First-principles data

Crystal	Space group	System	Theory	Volume per atom [A^3/atom]
triclinic C10H15N3S8	#1	-	r2SCAN+D3(BJ)	13
rhombohedral MoNbS4	#160	P = 1.5 GPa	r2SCAN+D3(BJ)	18